Computed values

1. monoclinic zirconium oxide, Al(Zr)–Ga(Zr), charge -1, spin 1/2, about C1 symmetry, nucleus: Zr with 7 O at 2.03 to 2.29 Å, 2.23 Å from the atom with the most spin: r2SCAN on HSE06 geometries (remark: this charge is never the stable one; the isotropic part lacks core polarization; in a test radical the isotropic part was over 25% off the all-electron value) ⁹¹Zr anisotropic hyperfine coupling constant b (A∥ = a + 2b) -0.61 MHz
2. ordered Hf0.5Zr0.5O2 in Pc, point defect Ag(Hf), polar orthorhombic phase, Hf and Zr in alternate (001) planes, charge 0, spin 1/2, about C1 symmetry, nucleus: Zr with 7 O at 2.02 to 2.27 Å, 2.1 Å from the atom with the most spin: PBEsol on HSE06 geometries (remark: hardly checked against measurements for such a metal; the isotropic part lacks core polarization) ⁹¹Zr anisotropic hyperfine coupling constant b (A∥ = a + 2b) -0.17 MHz